RuMoHf$_2$ (110) surface (space group #123), 6.8 Å film by r²SCAN => surface energy 2.52 J/m²
NiMoTi$_2$ (110) surface (space group #123), 8.7 Å film by optB88-vdW (remark: doubtful: it includes the strain energy of another functional's geometry) => surface energy 2.35 J/m²
Ru$_3$MnV$_2$ (101) surface (space group #123), 11.3 Å film by r²SCAN (remark: not the ground state; doubtful) => surface energy 2.81 J/m²
InFe$_2$Hf$_3$ (101) surface (space group #123), 11.7 Å film by PET-OMat-S (machine-learned potential) => surface energy 1.78 J/m²
Ni$_2$PdCo$_2$ (10$\bar{1}$1) surface (space group #166), 4.4 Å film by r²SCAN+rVV10 (remark: doubtful: it includes the strain energy of another functional's geometry) => surface energy 2.47 J/m²
Ru$_3$B (110) surface (space group #63), 10.6 Å film by HSE (remark: doubtful: it includes the strain energy of another functional's geometry) => surface energy 3.69 J/m²
CoZr$_2$Ge (100) surface (space group #11), 10.1 Å film by HSE (remark: doubtful: it includes the strain energy of another functional's geometry) => surface energy 1.46 J/m²
PtCaAs (110) surface (space group #26), 3.9 Å film by vdW-DF2 (remark: doubtful: it includes the strain energy of another functional's geometry) => surface energy 0.80 J/m²
AlWNbTi (110) surface (space group #216), 9.0 Å film by DFT-LDA (remark: doubtful: it includes the strain energy of another functional's geometry) => surface energy 2.54 J/m²
Sn$_4$Ir$_3$ (10$\bar{1}$1) surface (space group #166), 10.7 Å film by r²SCAN => surface energy 1.10 J/m²
InMg$_6$Ba$_2$ (100) surface (space group #12), 15.9 Å film by GGA-PBEsol => surface energy 0.52 J/m²
ZnCu$_2$Br$_4$ (101) surface (space group #121), 14.9 Å film by r²SCAN => surface energy 0.12 J/m²